Simulation summary

compound, space group, system, method, remark, result
first intermediate in the aqueous cleavage of the Si-N bond of Si(NH2)2-NH in the ring Si(NH2)2NH(SiH2NH)3 (a cluster model of silicon nitride) by F⁻, -, "3 further explicit waters, etchant at 1 mol/L, associative path; at this point: adduct", B3LYP-D4/C-PCM, -, Si–N distance to the leaving group 1.742 Å; new Si–F bond length 2.001 Å; angle of the new bond relative to the bond to the leaving group 82 degrees
HZO (HfZrO4), "Pc, no. 7", "lanthanum-scandium pair (La_Zr–Sc_Hf), 0 charge state, polar o-phase, Hf and Zr ordered on alternate (001) planes", r²SCAN, -, "O Bader charge (one atom, 3.0 Å from the defect center) -1.33 e; O Bader charge (one atom, 3.2 Å from the defect center) -1.34 e; Zr Bader charge (one atom, 3.4 Å from the defect center) 2.65 e; q_Bader(O) averaged over 2 atoms 3.6 Å from the defect center -1.32 e; O Bader charge (one atom, 3.7 Å from the defect center) -1.34 e; O Bader charge (one atom, 3.8 Å from the defect center) -1.35 e"
monoclinic HfO2, P21/c, "Ta on Hf's site next to interstitial N, charge +1, spin 1/2, about C1 symmetry, nucleus: O with 4 Hf at 2.13 to 2.29 Å, 2.79 Å from the atom with the most spin", HSE06, this charge is never the stable one, smallest-magnitude principal value of the ¹⁷O hyperfine tensor -3.16 MHz; intermediate-magnitude principal value of the ¹⁷O hyperfine tensor -3.22 MHz; oxygen-17 hyperfine interaction tensor eigenvalue farthest from zero -9.47 MHz; A_iso^core(¹⁷O) 1.45 MHz
aluminum nitride (AlN), -, "zirconium-vacancy pair (Zr_Al–V_N), charge +1, spin 1/2, about Cs symmetry, nucleus: N with 4 Al at 1.90 to 1.96 Å and 1 Zr at 2.79 Å, 2.79 Å from the atom with the most spin", r2SCAN on HSE06 geometries, in a test radical the isotropic part was over 25% off the all-electron value, isotropic hyperfine parameter A_iso of ¹⁴N 19.7 MHz; ¹⁴N dipolar HFCC A_dip (A∥ = A_iso + 2A_dip) 2.30 MHz
4H-SiC, P63mc, "Mg on Si's site next to interstitial O, 4H polytype, charge -1, spin 1/2, on the quasi-cubic site of Si, about Cs symmetry", HSE06, -, net unpaired spin on all carbon atoms combined 0.83 electrons; net unpaired spin on all magnesium atoms combined 0.02 electrons; net unpaired spin on all oxygen atoms combined 0.09 electrons; net unpaired spin on all silicon atoms combined 0.06 electrons
reactant complex (RC) of the protolysis SiH(CH3)(OH)2(g) + H2O(g) → SiH(OH)3(g) + CH4(g), -, in the singlet electronic state, ωB97X-D3(BJ), -, S − S(separated reactants) at 298 K and 1 bar -129.8 J/(mol K); Hirshfeld charge of the first reactant fragment -0.02 e
the aqueous cleavage of the Si-O bond of SiF3-OSiH3 (a cluster model of SiO2) by acid hydrolysis with H3O⁺, -, "4 further explicit waters, etchant at 1 mol/L, associative path", ωB97M-V/SMD//B3LYP-D4, "this method missed its lab check; the change with temperature is unreliable; probably too high, as the hydronium must stay beside the bond", Gibbs free energy barrier at 80 °C (largest rise from the reactants or any preceding minimum) 66.2 kJ/mol; log10 of the pseudo-first-order Eyring rate constant per bond in s⁻¹ at 80 °C and 1 mol/L etchant 3.1; Gibbs free energy barrier at 160 °C (largest rise from the reactants or any preceding minimum) 81.4 kJ/mol; log10 of the pseudo-first-order Eyring rate constant per bond in s⁻¹ at 160 °C and 1 mol/L etchant 3.1
Ga-Zn-O in the amorphous phase (Ga:Zn at. ratio 5:1), -, "Ga atom (bonded to 4 O at 1.80 to 1.88 Å) (the lower in coupling of 2 such), pristine, quenched model 4", LAK on r2SCAN geometries, such values missed their lab check; a learned potential made the glass, C_Q(⁷¹Ga) 13.5 MHz
one H atom captured in an O vacancy in a-InGaMgO_x (In:Ga:Mg = 1:1:1), -, -, r²SCAN, a learned potential made the glass; not checked against measurements, "standard deviation among sites of the lowest single-hop barrier for hydrogen hopping from a metal to a hydroxyl, charge state +1 0.26 eV; σ of the lowest single-hop Em over sites (H transfer from metal to metal, charge +1) 0.68 eV"
polar orthorhombic (Pca21) Hf0.5Zr0.5O2 with Ge on 6.25% of the cation sites and Ce on 6.25% of the cation sites, -, "zero stress, single Hf14Zr14Ge2Ce2O64 SQS, lowest-energy unconstrained switching path found, 32 f.u. reversed", HSE06 on r2SCAN+rVV10 geometries, -, computed band gap Eg (at the transition state) 3.95 eV
SiI2N(CH3)2* → SiIN(CH3)2* + I* on Si/Ti-terminated Ti5Si3(0001), -, -, harmonic transition-state theory on rev-vdW-DF2, this method missed its lab check on barriers; the program warned about an electronic state, "log10 kf(200 °C) in s⁻¹ 5.1; log10 kf(300 °C) in s⁻¹ 6.4; log10 kf(400 °C) in s⁻¹ 7.3; common logarithm of the rate constant of the back reaction in s⁻¹ per site, at 300 °C and unit coverages -5.1"
amorphous oxide with a metal composition of In:Ga:Zn = 1:2:1, -, "Zn atom (bonded to 4 O; to 5 O without the defect; 2.98 Å from the defect) at interstitial H (charge -1; as a hydroxyl; nearest metals Ga at 2.3 Å, Ga at 2.3 Å, Zn at 2.8 Å, Zn at 3.0 Å and In at 3.0 Å)", r²SCAN, "not checked against measurements; a learned potential made the glass; metals trap two of the electrons, and in HSE06 such forms are almost never as stable as charge +1; includes a lasting rearrangement of the glass; without the cell's charged background, about 0.2 eV higher per unit of positive charge; with the core hole its sign may differ", Zn 1s XPS binding energy shift (initial-state approximation) referenced to the mean of all Zn sites in the defect-free film 0.08 eV; initial-state chemical shift of the Zn 1s XPS binding energy from the same atom's defect-free value 0.22 eV